Calculated properties

## HfTaFe (I4mm)
r2SCAN meta-GGA results
Hf magnetic moment: -0.13 μB
Ta magnetic moment: -0.23 μB
Fe magnetic moment: 1.57 μB

## ThPu2N4 (Cmcm)
r2SCAN meta-GGA results
Pu magnetic moment: 3.58 μB

## Zr4CuGa (P4/mcc)
r2SCAN meta-GGA results
Zr magnetic moment: 0.09 μB
Cu magnetic moment: 0.05 μB

## NiIr3Ga3 (Cmmm)
r2SCAN meta-GGA results
Ni magnetic moment: 0.61 μB

## Zr2Fe5B4 (Fmmm)
r2SCAN meta-GGA results
Zr magnetic moment: -0.15 μB

## Ba2ScAg3Sb4 (P-4m2)
r²SCAN+rVV10 results
Sc magnetic moment: 0.23 μB

## La3AgSi2 (Pnma)
r2SCAN meta-GGA results
Ag magnetic moment: 0.03 μB

## KPtF6 (R-3)
r2SCAN meta-GGA results
Pt magnetic moment: 0.36 μB
F magnetic moment: 0.08 μB

## PaOAt2 (R3m)
r²SCAN+rVV10 results
Pa magnetic moment: 0.66 μB

## Ni2PdCu3 (R-3m)
r2SCAN meta-GGA results
Pd magnetic moment: 0.05 μB

## MnSnGeO6 (P42nm)
r²SCAN+U results
Mn magnetic moment: 2.64 μB

## Cr3SCl7 (P3m1)
r²SCAN+U+rVV10 results
Cr magnetic moment: 2.79 μB
S magnetic moment: -0.18 μB

## Cs2Co3CrF12 (R-3m)
r²SCAN+U results
Co magnetic moment: 2.84 μB
Cr magnetic moment: -2.39 μB

## ScFe10Si2 (Immm)
r2SCAN meta-GGA results
Sc magnetic moment: -0.49 μB
Si magnetic moment: -0.11 μB

## Sr4GaBi (C2/c)
r2SCAN meta-GGA results
Ga magnetic moment: 0.04 μB
Bi magnetic moment: 0.04 μB

## HfZrTi (P-6m2)
r2SCAN meta-GGA results
Hf magnetic moment: -0.06 μB
Zr magnetic moment: -0.11 μB
Ti magnetic moment: 0.34 μB

## Gd2Fe17N3 (R-3m)
r2SCAN meta-GGA results
Gd magnetic moment: -7.07 μB
N magnetic moment: 0.07 μB

## KPuSiSe4 (P-1)
r²SCAN+rVV10 results
Pu magnetic moment: 4.85 μB

## ZrNi15In4 (P4/mmm)
r2SCAN meta-GGA results
Zr magnetic moment: -0.04 μB

## Sr2CuPoO6 (I4/m)
r2SCAN meta-GGA results
Cu magnetic moment: 0.68 μB

## CuCr3(PO4)4 (Pm)
r²SCAN+U results
Cu magnetic moment: 0.73 μB

## CoSeS (P213)
r2SCAN meta-GGA results
Co magnetic moment: 1.08 μB
Se magnetic moment: -0.04 μB

## CrRh2Ir5 (I4/mmm)
r2SCAN meta-GGA results
Cr magnetic moment: 2.29 μB
Rh magnetic moment: -0.21 μB

## Cr5Te6 (P-31c)
r2SCAN meta-GGA results
Te magnetic moment: -0.19 μB

## CuAm2(SO4)2(TeO3)2 (P-1)
r²SCAN+U results
Cu magnetic moment: -0.72 μB
Am magnetic moment: 5.47 μB

## KEuP3O9 (P-6c2)
r2SCAN meta-GGA results
Eu magnetic moment: 6.77 μB

## Na3CeU2Se6 (C2/m)
r²SCAN+rVV10 results
Ce magnetic moment: 1.09 μB
U magnetic moment: 2.64 μB

## TlCaPuBr6 (P-31c)
r²SCAN+U results
Pu magnetic moment: 4.81 μB

## K4CeAc3S8 (R-3m)
r²SCAN+rVV10 results
Ce magnetic moment: 1.00 μB

## FrCuAm2S4 (Cmcm)
r²SCAN+rVV10 results
Cu magnetic moment: -0.17 μB
Am magnetic moment: 5.95 μB

## YMg4Co (Pmma)
r2SCAN meta-GGA results
Y magnetic moment: -0.11 μB
Co magnetic moment: 1.41 μB